Simulation summary

We ran r2SCAN+rVV10 on Hg3HfSe2Cl6 (P21/c) and found that its B_0 is 25 GPa.
When YHf3N4 (P63/mmc, No. 194) is calculated with r²SCAN, the transport spin polarisation P_t (negative for minority spin) is 0.00 %, the ħω_p (minimum over directions) is 4.63 eV, the largest principal plasma frequency is 6.39 eV, the resistivity scaling figure of merit ρ_0 × λ is 12.8 10⁻¹⁶ Ω m², the ρ_0λ along the optimal transport axis is 9.4 10⁻¹⁶ Ω m² and the ρλ figure of merit along the least favorable axis is 15.6 10⁻¹⁶ Ω m².